First-principles data

PbSiGe3O9 (space group P-6c2) was studied in r2SCAN, where its average volume per atom equals 13.2 A^3/atom. tetragonal RhCo4Al5 (space group No. 123) was studied in r2SCAN, where its average volume per atom equals 11.7 A^3/atom.